DFT results

At the DFT-r2SCAN level, Rb3KMg2Sn2 in No. 6 shows a 4p-projected electron count per Rb site in the occupied bands of 6.0, an occupied Rb 4p band center relative to the valence band maximum of -12.49 eV, a 3p-projected electron count per K site in the occupied bands of 6.0, an occupied K 3p band center relative to the valence band maximum of -15.38 eV, a 5s-projected electron count per Sn site in the occupied bands of 1.7 and an occupied Sn 5s band center relative to the valence band maximum of -6.43 eV.

At the r2SCAN+U+rVV10 level, RbCu2NiCl8 in No. 147 shows a Cu 3d projected DOS at the Fermi level (states/eV per Cu atom) of 0.40, a Ni 3d projected DOS at the Fermi level (states/eV per Ni atom) of 0.21 and a Cl 3p projected DOS at the Fermi level (states/eV per Cl atom) of 0.58.

According to DFT-r2SCAN, La4PtAgAu2 in No. 166 has an unscreened Drude plasma frequency ħω_p of 4.36 eV, a minimum unscreened plasma energy over polarizations of 4.15 eV, a first (lowest) plasmon energy of 11.47 eV, a −Re(ε)/Im(ε) at a wavelength of 633 nm of 0.34, a solar absorptance of an opaque sample of 41 % and a visible light transmittance of a 10 nm film of 36 %.

At the r2SCAN+rVV10 level, BaAuSe3 in P21/m shows a barium electric field gradient (V_zz) of 3.76 ×10²¹ V/m², an asymmetry parameter of the electric field gradient at Ba of 0.25, an abs(C_Q) for Ba of 21.4 MHz and a maximum barium nuclear quadrupole resonance (NQR) frequency of 10.8 MHz.

At the DFT-r2SCAN level, TbCoSi2 in No. 63 shows a mean Tb Bader volume of 16.1 Å³, a mean Co Bader volume of 14.6 Å³ and a mean Si Bader volume of 16.9 Å³.

According to r2SCAN+rVV10, C22H17P in No. 4 has an atomic volume of 9.5 A^3/atom.

According to DFT-r2SCAN, NbMnFeAl in F-43m has a shear modulus G of 66.8 GPa, a Young's modulus of 174 GPa, a Poisson's coefficient ν of 0.30, a calculated density of 6.60 g/cm³, a B of 144 GPa and a universal anisotropy index A^U of 1.8.

At the DFT-r2SCAN level, PtInGe in No. 166 shows a wavelength at the reflectance minimum of 540 nm and a reflectivity at the bottom of the spectral dip of 50 %.